Computed values

Crystal; Functional; Remark; Result
Zr0.48Ca0.25Pd0.18Ti0.09 glass; r2SCAN meta-GGA; a learned potential made the glass; "density 5.172 g/cm³; mean coordination number (MCN) 12.0; average bond distance 3.243 angstrom; ΔE_f -0.0905 eV/atom"
amorphous B0.5Zn0.22Si0.2Al0.08O1.49; r²SCAN+rVV10; a learned potential made the glass; "density 2.658 g/cm³; Young modulus 40.9 GPa; average cation coordination 3.57; average bond distance 1.622 angstrom; ΔE_f -2.49 eV/atom"
amorphous Al0.46Ca0.25Sr0.22Si0.07O1.3; r²SCAN+rVV10; a learned potential made the glass; "density 3.299 g/cm³; Young modulus 80.4 GPa; average cation coordination 5.05; average bond distance 2.170 angstrom; ΔE_f -3.24 eV/atom"
amorphous Ge0.12Si0.21Te0.38Se0.29; r²SCAN+rVV10; a learned potential made the glass; "density 4.262 g/cm³; Young modulus 15.6 GPa; mean coordination number (MCN) 2.66; average bond distance 2.468 angstrom; ΔE_f -0.144 eV/atom"
amorphous Ge0.16Te0.36S0.48; r²SCAN+rVV10; a learned potential made the glass; "density 3.975 g/cm³; Young modulus 16.4 GPa; mean coordination number (MCN) 2.38; average bond distance 2.404 angstrom; ΔE_f -0.0713 eV/atom"
amorphous MgSiOxNy (Mg:Si = 50:50, O:N = 84:16); a learned potential; -; "density 2.740 g/cm³; total atom concentration 82.16 atoms/nm³; mean coordination of the cations 4.401"
amorphous As0.07Sb0.28Se0.65; r²SCAN+rVV10; a learned potential made the glass; "density 5.018 g/cm³; Young modulus 18.5 GPa; average bond distance 2.585 angstrom; ΔE_f -0.118 eV/atom"
amorphous Zn0.64In0.3Sn0.06O1.21; r²SCAN+rVV10; a learned potential made the glass; "density 6.268 g/cm³; Young modulus 103 GPa; average cation coordination 4.73; average bond distance 2.056 angstrom; ΔE_f -1.64 eV/atom"